Computed values

Compound; Case; Method; Surface energy per unit area [J/m2]
trigonal Te(0001) surface; 8.0 Å thick layer; PET-OMat-S (machine-learned potential); 0.4